Computed values

compound	space group	system	functional	remark	result
the aqueous cleavage of the Si-N bond of Si(OSi(OH)3)(OH)2-NHSiH3 (a cluster model of nitride with silica on it) by F⁻ with NH4⁺	-	3 further explicit waters, etchant at 1 mol/L, its parts already together, associative path	PBE0-D3(BJ)/SMD//B3LYP-D4	this method missed its lab check	free energy of the pre-reaction complex with respect to the isolated reactants at 25 °C -5.6 kJ mol⁻¹; G(TS1) − G(separated reactants) for Si–F formation at 25 °C 41.4 kJ mol⁻¹; G_rel of the 1st intermediate (adduct, T = 25 °C, referenced to separated reactants) 12.4 kJ mol⁻¹; free energy of the hydrogen-transfer transition state TS2 with respect to the isolated reactants at 25 °C 31.5 kJ mol⁻¹; Gibbs free energy change from the separated reactants to the second intermediate, an adduct, at 25 °C 10.2 kJ mol⁻¹; ΔG(separated reactants → adduct IM3) at 25 °C 24.3 kJ mol⁻¹
third intermediate in the aqueous cleavage of the Si-N bond of Si(NH2)2(OH)-N(SiH3)2 (a cluster model of silicon nitride) by H3PO4 with H3O⁺	-	3 further explicit waters, etchant at 1 mol/L, its parts already together, associative path; at this point: adduct	ωB97M-V/SMD//B3LYP-D4	-	Si-N Wiberg bond order (bond to the leaving group) 0.62; partial charge on the central Si from IAO population analysis 1.74 e; IAO charge on the leaving N -1.32 e
gaseous WCl4(NiPr2)	-	name: tetrachloro(diisopropylamido)tungsten	ωB97M-V//ωB97X-D3(BJ)	not checked against measurements	adiabatic ionisation energy 7.71 eV
Ni	Fm3̄m	Br–vacancy complex, FM, Br with 12 Ni neighbors, vacancy formation energy included, Br chemical potential from HBr/H₂	r2SCAN on rescaled RPBE geometries	not checked against measurements; this functional tends to overestimate metals' moments	E_sol (no ZPE) 3.33 eV; solution energy including RPBE zero-point energy 3.32 eV
V_Ga near the SiO₂/GaN interface on the polar faces of GaN	-	d = 5.9 Å from interface 1 into GaN, (0001) Ga-face of GaN abutting SiO₂, NN: 4 N	DFT-HSE06	one site in one model; not converged with the cell's size; an unsure charge correction; this method missed its lab check	effective correlation energy U for defect charge q = -1 0.36 eV; effective correlation energy U for defect charge q = -2 0.43 eV
ruthenium silicide RuSi	Pm3̄m	tin diffusion via vacancies, substitutional on the Si site, paired with V_Si	DFT-r2SCAN	this method missed its lab check	Q at fixed vacancy concentration 2.38 eV
HfO₂ on Si(001) with an interfacial SiO₂ layer	-	Si atom (bonded to 4 Si at 2.36 to 2.38 Å; 5.6 Å from the defect's centre; 1.7 Å into the Si from the Si/SiO2 interface at the channel's upper face) at interstitial H (charge 0; spin moment 1 μB; 1.4 Å into the amorphous SiO2 from the Si/SiO2 interface at the channel's upper face) in a stack	PBEsol ΔSCF on HSE06 geometries	atoms' shifts narrowly missed their lab check; one small model of the interface; the frozen core made Si's shifts 12% too large in test molecules	silicon 2p chemical shift excluding final-state screening, referred to the average photoemission line inside the Si without the defect -0.18 eV; final-state relaxation part of the Si 2p chemical shift vs. the average line inside defect-free silicon 0.10 eV
amorphous In-Ga-O with In:Ga = 1:1	-	Ga atom (bonded to 6 O; to 4 O without the defect; 3.82 Å from the defect) at an O vacancy (charge 0; the missing O was bonded to 1 In and 2 Ga; nearest metals In at 1.3 Å, Ga at 1.6 Å, In at 3.5 Å, Ga at 3.5 Å and Ga at 3.5 Å)	HSE06 on r2SCAN geometries	such values missed their lab check; a learned potential made the glass; includes a lasting rearrangement of the glass	quadrupole interaction constant C_Q of the ⁷¹Ga nucleus 9.2 MHz
the reaction CH3CHCH2* → CH3CHCH* + H* on Al-terminated NiAl(100)	-	-	harmonic transition-state theory on r2SCAN+rVV10//rev-vdW-DF2	the same calculation in rev-vdW-DF2 missed its lab check on barriers	200 °C forward rate constant, log10(k/s⁻¹) 1.5; 300 °C forward rate constant, log10(k/s⁻¹) 3.6; 400 °C forward rate constant, log10(k/s⁻¹) 5.1; lg(k_rev/s⁻¹) at 300 °C, site-normalised, unit coverages 3.6; log10 of the reaction probability per gas-surface collision at 300 °C 0.0
β-Si₃N₄(0001) with respective OH and NH surface densities of 6.0 and 6.0 nm⁻²	-	reaction O-H* + InMe3 → O-InMe2* + CH4 (first ligand exchange), 1.50 nm² supercell	r2SCAN+rVV10	not checked against measurements	ΔE_ads of the pre-reaction complex (negative when bound) -0.81 eV; net energy change from isolated reactants to isolated products -1.51 eV; reaction energy ΔE at the best site sampled, with reactants and products at infinite separation -1.56 eV; E(adsorbed products before desorption) − E(separated reactants) -1.75 eV; desorption energy of the gas-phase product 0.24 eV
HfO₂/Si(001)	-	O atom (bonded to 2 Si at 1.68 to 1.69 Å and 1 Hf at 2.72 Å; 4.3 Å from the defect's centre; 0.4 Å into the amorphous HfO2 from the interface) at a Si dangling bond (backed by three Si) with N in place of the Si (charge 0; 1.0 Å into the Si from the interface) in a stack	PBEsol ΔSCF on HSE06 geometries	atoms' shifts narrowly missed their lab check; one small model of the interface	O 1s binding energy shift relative to the average inside the defect-free amorphous HfO₂ 1.21 eV; ΔE_init(O 1s) relative to the mean binding energy inside defect-free a-HfO₂ 1.18 eV; final-state contribution to the O 1s core-level shift relative to the mean line inside defect-free amorphous HfO₂ 0.03 eV
amorphous In-Ga-Zn oxide (In:Ga:Zn = 5:1:3)	-	O atom (bonded to 4 In; 3.99 Å from the defect) at interstitial H (charge -1; as a hydroxyl; nearest metals Zn at 2.6 Å, Zn at 2.6 Å, In at 2.6 Å, In at 2.6 Å and Ga at 2.7 Å)	LAK on r2SCAN geometries	such values missed their lab check; a learned potential made the glass; metals trap two of the electrons, and in HSE06 such forms are almost never as stable as charge +1; includes a lasting rearrangement of the glass	¹⁷O quadrupole coupling C_Q (eQV_zz/h) 2.31 MHz
the gas-phase ligand exchange TaHBr4 + SiH4 → TaH2Br3 + SiH3Br	-	-	PBE0-D3(BJ)//ωB97X-D3(BJ)	not checked against measurements	enthalpy barrier at 298 K with respect to the free reactants on the singlet potential energy surface 73.7 kJ mol⁻¹
α-Ga2O3 (R-3c) with H on 2.08% of the O sites (1.3×10²¹ cm⁻³)	-	periodic array of neutral dopants, at the undoped r2SCAN lattice, no spin-orbit coupling	HSE06 on r2SCAN geometries	this method missed its lab check; the Fermi level is uncertain	Fermi energy measured from the top of the valence band 5.665 eV
HfSiO4	I41/amd	interstitial Ni, in the lowest form on its migration path	DFT-HSE06	not checked against measurements	relaxation volume in charge state +2 with the Fermi level at the valence band maximum 7.7 Å³; relaxation volume at charge +2, Fermi level at the bottom of the conduction band 15.6 Å³
polar orthorhombic (Pca21) Hf₀.₇₅Zr₀.₂₅O₂ with Mg on 3.12% of the cation sites and compensating vacancies on 1.56% of the O sites	-	zero pressure, single Hf₂₃Zr₈MgO₆₃ SQS realization, uniform (no nucleation or domain walls) switching via Pbcm with through-plane O displacement past the cations	r2SCAN+rVV10	not checked against measurements	energy barrier to polarisation reversal, ΔEb 150.0 meV per formula unit; total energy change on polarization reversal with the dopant configuration frozen -2.3 meV per formula unit; Ps = ΔP/2 along the c axis 66.5 μC/cm²